Calculated properties

| compound | system | theory | remark | relative energy ΔE of the reactant complex (free gas + empty glass = 0) [eV] |
|---|---|---|---|---|
| amorphous SiOCN with 11% H (modelled as Si40O40N18C10H14) | reaction Si-C + HCl → Si-Cl + H-C of one molecule with one Si-C bond, at one 2.02 Å bond picked as typical, with the attacked Si bonded to 2 O and 2 C, and the leaving C to 4 Si at angles of 100°, 110° and 122° to the bond | r2SCAN on r2SCAN+rVV10 geometries | not checked against measurements; the glass is a bond-switching model | -0.13 |